DFT results

[r2SCAN+rVV10] clean (110) surface of InP, reaction SbH3(g) → SbH2* + H* (dissociative adsorption; SbH2 goes to the In atom and H to the P atom) at two bonded surface atoms (bare In and bare P), A_cell = 1.47 nm²: outward dipole moment of the cell at the transition state relative to the unreacted surface = 0.14 e Å, Δμ (outward, per cell), adsorbed products minus pre-step surface = -0.01 e Å
[r2SCAN on r2SCAN+rVV10 geometries] a free-standing (-111) film of 6 cation layers cut from monoclinic (P21/c) HfO2, 2×1 cell, bare, doped with 2 La for Hf and 1 O vacancy per 87 Å² cell, dopants in the second cation layer (remark: not checked against measurements): E_sol (from h-La2O3, releasing m-HfO2) = 1.105 eV per La, ΔE_vac(doped) − ΔE_vac(undoped) with ΔE_vac taken as dopant-side face minus far face = -0.18 eV
[DFT (PBEsol)] interstitial O atom at the Σ5 (210)[001] symmetric tilt boundary of L1₂ Al3Sc, solute coverage of one atom per 1.12 nm² (remark: not checked against measurements): Rice-Wang ΔW_sep per solute, most favorable free-surface site on either side of the fracture (< 0 embrittling) = -0.89 eV
[rev-vdW-DF2] uncovered (110) surface of SnO2 with the rutile structure, ordered monolayer of the carboxylic acid C13H26O2 (R-COOH → RCOO* + H*, R = dodecyl, H* on a surface anion), packing density 2.33 molecules/nm², 1 per supercell (remark: sensitive to the slab's thickness): tail gauche bond count = 0 per cell, avg. no. of bonds to substrate = 2 per molecule, mean d(O_mol–Sn_surf) = 2.17 Å
[r2SCAN on HSE06 geometries] rock salt MgO, B-Li pair (B_Mg–Li_Mg), q = +1, S = 1/2, approximate Cs symmetry (remark: HSE06, which gave the structure, may spread the hole too far): spin population summed over all B atoms = 0.00 electrons, spin population summed over all Li atoms = 0.00 electrons, spin population summed over all Mg atoms = -0.03 electrons, spin population summed over all O atoms = 1.03 electrons
[rev-vdW-DF2//r2SCAN+rVV10] otherwise bare GaSb(110), reaction CH3* → CH2* + H* (decomposition of an adsorbed fragment; the group's H moves to a surface Ga atom that is two bonds from its site, and its C atom bonds to a surface Sb atom that is bonded to its site) at two bonded surface atoms (Ga-CH3 and Sb-H), in-plane supercell area 1.58 nm² (remark: not checked against measurements): energy change of the reaction = 1.27 eV
[rev-vdW-DF2] F_ad on the (110) face of Nb, F areal density 1.6 nm⁻², minimum-energy site (remark: this method missed its lab check on pure metals): adsorption energy of F from gaseous HF with release of ½ H2(g), negative for exothermic adsorption = -2.05 eV
[hybrid DFT (HSE06)] F on O's site in amorphous In-Ga-Zn oxide (In:Ga:Zn = 5:1:3), at an O site originally bonded to Zn at 1.99 Å, In at 2.08 Å, Zn at 2.12 Å, In at 2.19 Å (remark: a learned potential made the glass; not checked against measurements; one site in one model; one of its charges may have a lower form; may include the glass's own relaxation; in a larger cell the conduction band may take its electrons): transition level ε(1+/1-) measured down from the CBM = -0.89 eV
[rev-vdW-DF2] fully passivated Ge(100)-2×1 with one SH on each dimer atom along one side of the row and one H on each along the other, band of the Ge-S stretch of SH bonded to Ge (2 modes per cell) at the reacting site before the step S-H* + SiMe3(NMe2) → S-SiMe3* + HNMe2, 1.3 nm² per periodic cell: harmonic freq. (intensity-weighted avg.) = 354 cm-1
[RPBE] adsorbed molybdenum cluster of 5 atoms on clean IrO2(110), best structure from the search, no reaction with the substrate (remark: the same calculation in r2SCAN+rVV10 missed its lab check; rests on an intact structure that is metastable against reacting with the surface; the thin slab distorts): energy per atom relative to the bulk metal = 0.81 eV, energy released per atom on forming the adsorbed cluster from free gas-phase atoms (positive if exothermic) = 4.84 eV, ΔE of fission into supported clusters of size 3 and 2 = 0.36 eV
[r2SCAN on HSE06 geometries] 3C-SiC in F-43m, Pt on Si's site, 3C polytype, charge +1, spin 1/2, about C1 symmetry, nucleus: C with 3 Si at 1.86 to 1.89 Å and 1 Pt at 2.03 Å, 2.03 Å from the atom with the most spin: N↑ − N↓ in the atom's Voronoi cell = 0.219 electrons
[LDA + Kubo-Greenwood on PBEsol geometries] Cu in Fm-3m, randomly distributed substitutional Mg on Cu sites, defect-to-lattice-site ratio 25.0:100, frozen ions, orientationally averaged (remark: the lattice partly rebuilt itself on relaxing; a cell changed shape, which a film might not allow): ρ0 = 10.6 μΩ cm, ratio of residual resistivity ρ0 to defect content = 0.42 μΩ cm per % of sites